Crystal & Space group & Case & Functional & Remark & Result \\
\hline
orthorhombic V$_4$Si$_2$C & Pbam & - & DFT (r2SCAN) & - & magnetic moment 0.00 μB/atom \\
monoclinic FeVSi$_2$O$_6$ & C2/c & (010) facet, on: cation & r2SCAN+U & - & adsorption energy of CO on a metal or metalloid ion -1.05 eV; adsorption energy of H2O on a metal or metalloid ion -1.28 eV; adsorption energy of CO on a metal or metalloid ion less that of H2O 0.23 eV \\
HgZn3O4 & I-4m2 & (100) surface & r2SCAN+rVV10 & about 0.7 eV more on a face of like energy; the crystal distorts in a learned potential & semilocal ionisation energy 6.11 eV; semilocal electron affinity 5.06 eV \\
rhombohedral Nb$_{14}$Pd$_7$Mo$_8$Se$_8$S$_{32}$ & R3m & - & DFT (r2SCAN) & - & volume 18.7 Å³/atom \\
trigonal GaHfO$_3$ & P$\bar{3}$1m & (0001) facet & DFT (r2SCAN) & - & surface energy 1.19 J/m2 \\
Y2BiO2 & I4/mmm & (103) surface & DFT (r2SCAN) & on (103), next to O and Y & energy of H2's fragments side by side in r2SCAN 0.37 eV \\
hexagonal Ba$_2$PdGe$_3$ & P6/mmm & - & DFT (r2SCAN) & - & shear modulus 30 GPa; Young's modulus 76 GPa \\
Zr3Ti3W4Te3Se13S4 & P3 & - & DFT (r2SCAN) & - & volume 24.9 Å³/atom \\
rhombohedral C$_{53}$O & R3m & - & hybrid DFT (HSE06) & - & density 3.57 g/cm³; energy above competing phases 217 meV/atom \\
tetragonal Th$_2$SnO$_5$ & P4/nmm & - & hybrid DFT (HSE06) & - & theoretical least direct gap 3.27 eV; density 8.83 g/cm³ \\
monoclinic SrSiN$_2$ & P2$_1$/c & - & DFT (r2SCAN) & - & binding energy of a hydrogen-like donor 39.9 meV; orbital radius of a hydrogen-like donor 12.5 Å; static permittivity that screens a point charge 14.5 \\
rhombohedral CaC$_6$ & - & - & r2SCAN+rVV10 & - & shear modulus 114 GPa; Young's modulus 281 GPa \\
cubic Ag$_3$TaS$_4$ & P$\bar{4}$3m & (310) facet & DFT (r2SCAN) & may be polar & surface energy 0.47 J/m2 \\
tetragonal NaSr$_2$Ru$_2$Si$_2$ & I4/mmm & - & DFT (r2SCAN) & - & mean surface energy of the equilibrium shape 0.57 J/m²; share of the equilibrium shape on its main form of face 58 %; flatness of the equilibrium shape 3.8; elongation of the equilibrium shape 1; sphericity of the equilibrium shape 0.71; formation energy of a 5 nm particle -0.407 eV per atom \\
hexagonal Ta$_6$WN$_7$ & P$\bar{6}$ & (41$\bar{5}$0) facet & DFT (r2SCAN) & - & surface energy 3.10 J/m2 \\
tetragonal Pr$_2$IrAg & P4/mmm & - & DFT (r2SCAN) & - & shear modulus 20 GPa; Young's modulus 55 GPa \\
tetragonal ZrSn$_2$ & I4/mcm & - & DFT (r2SCAN) & - & magnetic moment 0.00 μB/atom \\
triclinic CuVO$_3$ & P$\bar{1}$ & - & r2SCAN+U & - & bulk modulus 76 GPa \\
rhombohedral MgHfO$_3$ & R3c & - & hybrid DFT (HSE06) & - & electronic permittivity 3.67; lowest optical vibration at Γ 160 cm⁻¹; highest vibration at Γ, with the longitudinal shift 767 cm⁻¹ \\
orthorhombic InGa$_2$AlO$_6$ & Pna2$_1$ & (010) facet & r2SCAN+rVV10 & - & semilocal ionisation energy 7.79 eV; semilocal electron affinity 4.68 eV \\
orthorhombic CuNbSe$_2$ & Pnma & ISPIN = 1 & r2SCAN+rVV10 & - & density 6.96 g/cm³; cohesive energy 4.76 eV/atom; states at Fermi level 0.026 per eV per atom \\
orthorhombic Cd$_3$ZnTe$_4$ & Pmn2$_1$ & (210) facet & r2SCAN+rVV10 & - & surface energy 0.34 J/m2 \\
orthorhombic Ra$_2$CdO$_3$ & Cmc2$_1$ & - & r2SCAN+rVV10 & - & magnetic moment 0.00 μB/atom \\
Ag5Nb8O24 & P222 & neutral O vacancy, O-rich & DFT (r2SCAN) & - & formation energy 1.24 eV \\
Al8O7Cl8 & P-1 & - & r2SCAN+rVV10 & - & magnetic moment 0.00 μB/atom \\
Ca2Lu2O5 & R-3m & - & r2SCAN+rVV10 & - & shear modulus 53 GPa; Young's modulus 139 GPa \\
monoclinic Ti$_{12}$Pt$_2$Au$_4$C$_9$ & C2/m & - & DFT (r2SCAN) & - & formation energy -0.85 eV/atom \\
tetragonal CsSiB$_2$ & I4/mmm & - & hybrid DFT (HSE06) & - & theoretical least direct gap 0.70 eV \\
monoclinic Cu(HSO$_4$)$_2$ & P2$_1$/c & - & r2SCAN+U+rVV10 & - & density 3.06 g/cm³ \\
monoclinic LiV$_4$Zn$_3$ & C2/m & - & DFT (r2SCAN) & - & bulk modulus 118 GPa \\
monoclinic CsKAgNbS$_4$ & C2/c & gap: HSE06, wavelength: 589, thickness: 500 & r2SCAN with independent particles and HSE06's gap, at long wavelengths & - & long-wave refractive index by independent particles 2.16; long-wave birefringence by independent particles 0.120 \\
hexagonal Zr$_5$Ge$_3$ & P6$_3$/mcm & He interstitial (He$_{i}$) & DFT (r2SCAN) & - & binding energy of one added He atom -2.02 eV; volume that one added He atom takes up 4.7 Å³; change of the cell's net moment with one He atom added 0.00 μB \\